{"compound": "gaseous MoOCl(OiPr)", "system": "name: chloro(isopropoxo)oxomolybdenum", "method": "G0W0@ωB97X-D3(BJ)//ωB97X-D3(BJ)", "remark": "not checked against measurements", "binding energy of occupied level 19, counted from the highest, with levels of like energy grouped [eV]": 16.3, "binding energy of occupied level 20, counted from the highest, with levels of like energy grouped [eV]": 17.0, "binding energy of occupied level 21, counted from the highest, with levels of like energy grouped [eV]": 20.0, "binding energy of occupied level 22, counted from the highest, with levels of like energy grouped [eV]": 23.1, "binding energy of occupied level 23, counted from the highest, with levels of like energy grouped [eV]": 24.2, "binding energy of occupied level 24, counted from the highest, with levels of like energy grouped [eV]": 24.4}
{"compound": "gaseous Ni(CO)2(py)", "system": "name: dicarbonyl(pyridine)nickel", "method": "G0W0@ωB97X-D3(BJ)//ωB97X-D3(BJ)", "remark": "not checked against measurements", "binding energy of occupied level 19, counted from the highest, with levels of like energy grouped [eV]": 18.5, "binding energy of occupied level 20, counted from the highest, with levels of like energy grouped [eV]": 21.3, "binding energy of occupied level 21, counted from the highest, with levels of like energy grouped [eV]": 24.9, "binding energy of occupied level 22, counted from the highest, with levels of like energy grouped [eV]": 26.0, "binding energy of occupied level 23, counted from the highest, with levels of like energy grouped [eV]": 29.9, "binding energy of occupied level 24, counted from the highest, with levels of like energy grouped [eV]": 33.7}
{"compound": "gaseous TaCl5(NMe3)", "system": "name: pentachloro(trimethylamine)tantalum", "method": "G0W0@ωB97X-D3(BJ)//ωB97X-D3(BJ)", "remark": "not checked against measurements", "binding energy of occupied level 19, counted from the highest, with levels of like energy grouped [eV]": 24.4, "binding energy of occupied level 20, counted from the highest, with levels of like energy grouped [eV]": 25.1, "binding energy of occupied level 21, counted from the highest, with levels of like energy grouped [eV]": 29.9}
{"compound": "gaseous FeI2(CO)3", "system": "name: tricarbonyldiiodoiron", "method": "G0W0@ωB97X-D3(BJ)//ωB97X-D3(BJ)", "remark": "not checked against measurements; a ground state's spin is unsure", "binding energy of occupied level 19, counted from the highest, with levels of like energy grouped [eV]": 16.3, "binding energy of occupied level 20, counted from the highest, with levels of like energy grouped [eV]": 17.1, "binding energy of occupied level 21, counted from the highest, with levels of like energy grouped [eV]": 17.5, "binding energy of occupied level 22, counted from the highest, with levels of like energy grouped [eV]": 17.9, "binding energy of occupied level 23, counted from the highest, with levels of like energy grouped [eV]": 20.0, "binding energy of occupied level 24, counted from the highest, with levels of like energy grouped [eV]": 20.5}